Calculated properties

Crystal, Symmetry, System, Theory, Remark, Result
ZnCuLaP₂, "P3m1, no. 156", -, PBE, -, atomic volume 20 A^3/atom
BeMg₃Se₄, "I-42m, no. 121", compare: mixture, PBEsol against the same mixture, -, PBEsol decomposition energy ΔE_decomp (compound minus competing-phase mixture) 34 meV per atom
TeO₂, "P-42₁m, no. 113", -, r²SCAN+D4, -, net magnetization 0.0 μB/atom
AgRa₂Sb, "Fm-3m, no. 225", -, r²SCAN+rVV10, -, crystallographic density Dx 7.44 g/cc; energy relative to competing phases 47 meV per atom; atomisation energy per atom 3.08 eV per atom
SiH3F3·H2O, P21, -, r²SCAN+D3, -, E_form -1.5 eV per atom
W₂MnCl₈, "P2/m, no. 10", -, r²SCAN+U+rVV10, -, calculated band gap Eg 3.5 eV
AlRhF8, C2/m, -, r²SCAN, -, crystallographic density Dx 3.86 g/cc; energy relative to competing phases 129 meV per atom; atomisation energy per atom 3.94 eV per atom
Rh₄Co₃Li, "P4/mmm, no. 123", -, r²SCAN, -, net magnetization 1.4 μB/atom
Tc₂MnCaO₆, "R3, no. 146", -, HSE06, -, calculated minimum direct energy gap 2.72 eV; crystallographic density Dx 5.66 g/cc
LuBaTlF₆, "P-6, no. 174", -, r²SCAN, -, atomic volume 15 A^3/atom
Ni₂TiSi₂, "I4/mmm, no. 139", -, r²SCAN, -, calculated band gap Eg 0.0 eV
WNbRa₂O₆, "Fm-3m, no. 225", -, r²SCAN+U, -, atomic volume 14 A^3/atom
MoBe₂LiO₄, "P2/c, no. 13", -, r²SCAN+U, -, calculated band gap Eg 2.6 eV
Nb₃Ti, "P4/mmm, no. 123", spin-restricted, PBE, -, E_form 0.0 eV per atom
NbBr₄, "C2/m, no. 12", -, HSE06+D3, -, net magnetization 0.0 μB/atom
EuGaBO4, P63, -, r²SCAN, -, crystallographic density Dx 5.84 g/cc; energy relative to competing phases 99 meV per atom; atomisation energy per atom 5.82 eV per atom
perovskite MnNdO₃, -, "double counting: following, kelvin: 600", PBEsol+DMFT at 600 K, 4f levels left out, relative DMFT spectral weight of the magnetic ions at the poorer gap edge (taken as 0 for no gap or a gap set by a wide band) 0.0 %
Rb2KYF6, Fm-3m, -, PBE, -, atomic volume 21 A^3/atom
Ba₃Si₂B₆O₁₆, "P-1, no. 2", -, r²SCAN, -, net magnetization 0.0 μB/atom
NaLa2RhO6, P21/c, -, r²SCAN, -, E_form -2.5 eV per atom
molybdenite (MoS₂), "P6₃/mmc, no. 194", -, HSE06, -, calculated band gap Eg 1.4 eV
Rh₂LiGe₂, "P4/mbm, no. 127", -, r²SCAN, -, net magnetization 0.0 μB/atom
Zn₂Pt₄Ca, "I4/mmm, no. 139", -, r²SCAN, -, crystallographic density Dx 13.63 g/cc; energy relative to competing phases 232 meV per atom; atomisation energy per atom 4.53 eV per atom; total DOS at the Fermi energy 0.61 per eV per atom
In₂MgTe₄, "I-4, no. 82", -, r²SCAN+rVV10, -, calculated minimum direct energy gap 1.70 eV
Ta₃Ba₂CsO₁₀, "Amm2, no. 38", -, HSE06, -, calculated band gap Eg 3.2 eV
Fe₂O₅P, "I4₁md, no. 109", -, r²SCAN, -, maximum altermagnetic splitting ΔE_max 0.54 eV; average altermagnetic spin splitting 0.198 eV
ThLa₂N₃Cl, "R3m, no. 160", -, r²SCANh, -, E_form -2.0 eV per atom
MoVTiB₇, "R-3m, no. 166", -, r²SCAN, -, crystallographic density Dx 5.45 g/cc; energy relative to competing phases 15 meV per atom; atomisation energy per atom 6.52 eV per atom; total DOS at the Fermi energy 0.29 per eV per atom
K2MnN2H2, Ibam, -, r²SCAN, -, E_form -0.3 eV per atom
Ir₂SrS₄, "Fd-3m, no. 227", -, r²SCAN, -, E_form -0.9 eV per atom
Zr₄AsTe₃, "P-6m2, no. 187", -, r²SCAN, -, crystallographic density Dx 7.31 g/cc; energy relative to competing phases 37 meV per atom; atomisation energy per atom 5.13 eV per atom; total DOS at the Fermi energy 0.41 per eV per atom
Os₂WTiB₂, "P-62m, no. 189", spin-restricted, r²SCAN, -, incompressibility 329 GPa